Computed values

Compound & Symmetry & System & Method & Remark & Result \\
\hline
InP & F-43m, no. 216 & As_P at the In core of the 90° Shockley partial dislocation, Burgers vector 1/6⟨112⟩, line along ⟨110⟩, glide plane (111), core structure: glide set, with the double-period reconstruction, one defect per 16.7 Å of line & r²SCAN & this method missed its lab check in Si & defect–dislocation binding energy for q = 0, positive for attraction 0.17 eV \\
gaseous C6H5Cl & - & name: chlorobenzene & ωB97M-V//ωB97X-D3(BJ) & the ion is at best metastable & C 2p-derived portion of the orbital hosting the additional electron in the greatly stretched negative ion 49 %; Cl 3p-derived portion of the orbital hosting the additional electron in the greatly stretched negative ion 31 %; C 2s-derived portion of the orbital hosting the additional electron in the greatly stretched negative ion 12 %; root-mean-square radius of the extra electron's orbital in the much stretched anion 1.9 Å \\